Simulation summary

rev-vdW-DF2 run on elementary step cyclo[CH(SiI)CHCHCHCH]* → cyclo[CH(Si)CHCHCHCH]* + I* on Si-terminated HfSi (210), axes b < c < a finished: I-Si distance in the transition state (breaking bond) = 3.81 Å, magnitude of the transition state's imaginary frequency (rigid slab) = 28 cm-1, net Bader charge on the adsorbate in the transition state = -0.84 e, zero-point correction to the forward barrier = -0.01 eV